Computed values

O vacancy with added Se near the amorphous SiO$_{2}$/amorphous InGaZnO$_{4}$ interface (model 2), 1.2 Å from interface 1 on the amorphous InGaZnO$_{4}$ side | HISS (remark: one site in one model; shallow levels aren't counted; its depth differs with its charge) | stable charge state at the VBM of amorphous InGaZnO$_{4}$: 2 e | stable charge q with the Fermi energy at the amorphous InGaZnO$_{4}$ conduction-band edge: 0.00 e